{"compound": "Co2Pd2Pt", "space_group": "No. 107", "method": "DFT-r2SCAN", "total magnetic moment per atom [μ_B/atom]": 0.99}
{"compound": "Pd3PtV4", "space_group": "No. 42", "system": "using the Ti4Pd3Pt cell parameters", "method": "DFT-PBEsol", "total magnetic moment per atom [μ_B/atom]": 0.24}
{"compound": "NiPt2Zn", "space_group": "No. 139", "system": "ferromagnetic", "method": "HISS", "total magnetic moment per atom [μ_B/atom]": 0.41}
{"compound": "L10 NiPt", "space_group": "No. 123", "system": "[001]–[100] shear strain: +3%", "method": "DFT-r2SCAN", "total magnetic moment per atom [μ_B/atom]": 0.63, "observed": "unstrained NiPt (disordered, Fm-3m): saturation moment per atom 0.25 μB (disordered, vibrating sample magnetometer)"}
{"compound": "Sr2FeO4", "space_group": "I4/mmm", "system": "spins 90° spiral", "method": "DFT-PBEsol", "total magnetic moment per atom [μ_B/atom]": 0.00}
{"compound": "CsF6Re", "space_group": "No. 166", "method": "AM05+SOC", "total magnetic moment per atom [μ_B/atom]": 0.23}
{"compound": "Al5Co2NiPt2", "space_group": "No. 38", "method": "vdW-DF-cx", "total magnetic moment per atom [μ_B/atom]": 0.05}
{"compound": "Co7Fe2Pt3", "space_group": "No. 8", "method": "WC", "total magnetic moment per atom [μ_B/atom]": 1.52}
{"compound": "Fe6Co", "space_group": "R-3m", "system": "at 4.5 GPa", "method": "DFT-PBEsol", "total magnetic moment per atom [μ_B/atom]": 2.21}
{"compound": "Ca2GaIrO6", "space_group": "No. 12", "system": "(010) in-plane biaxial strain of +1.5%, no out-of-plane cell relaxation", "method": "GAM", "total magnetic moment per atom [μ_B/atom]": 0.20}
{"compound": "Co2Mg3Mn", "space_group": "No. 123", "method": "HISS", "remark": "doubtful: it relaxed to a cell whose proportions differ from the given one's by over 8%", "total magnetic moment per atom [μ_B/atom]": 1.52}
{"compound": "AlNiO3", "space_group": "R3c", "method": "DFT (LDA)", "total magnetic moment per atom [μ_B/atom]": 0.18}